DFT results

compound; space group; system; lab value; functional; remark; result
ordered In0.25Ga0.25Al0.5P; Pm, No. 6; under uniaxial strain of +1.5% in the [010] direction; -; r²SCAN; -; "harmonic average of the effective mass of holes over crystal directions 0.384 mₑ; energy relative to the unstrained structure 1.867 meV/atom; longitudinal stress in uniaxial tension (+) or compression (−) 1.861 GPa"
SrHfO3; Imma, No. 74; -; -; rev-vdW-DF2; doubtful; harmonic average of the effective mass of holes over crystal directions 2.002 mₑ
Tl2ClI; Amm2; -; -; rev-vdW-DF2; -; harmonic average of the effective mass of holes over crystal directions 0.357 mₑ
KAuS; Cmcm, No. 63; under uniaxial strain of -2.4% in the [001] direction; -; r²SCAN; -; harmonic average of the effective mass of holes over crystal directions 0.916 mₑ
LiNbO2; P63/mmc; at 3 GPa; -; GGA-PBE; -; harmonic average of the effective mass of holes over crystal directions 0.656 mₑ
BiSbAs2O10; P-1; +1% biaxial strain in the (100) plane; -; GGA-PBE; -; "harmonic average of the effective mass of holes over crystal directions 2.624 mₑ; energy relative to the unstrained structure 0.904 meV/atom; direction-averaged in-plane stress σip (positive for tension) 1.265 GPa"
TiO2; P42/nmc; -; TiO2 (anatase, I41/amd): hole mass = 0.8 m_e; GGA-PBEsol; doubtful; harmonic average of the effective mass of holes over crystal directions 1.138 mₑ
Li2SO4; Cmcm, No. 63; -; -; GGA-PBE; -; harmonic average of the effective mass of holes over crystal directions 2.290 mₑ